[r²SCAN] monoclinic Ga4BNP4 in Cm (remark: doubtful: it includes the strain energy of another functional's geometry): formation enthalpy = -0.36 eV/atom
[rev-vdW-DF2] Sn6Se11S in Cm: formation enthalpy = -0.35 eV/atom
[PBEsol] rhombohedral PdGaO2 in R-3m: formation enthalpy = -1.30 eV/atom
[rVV10] perovskite SrHfS3 (remark: doubtful: it includes the strain energy of another functional's geometry): formation enthalpy = -2.00 eV/atom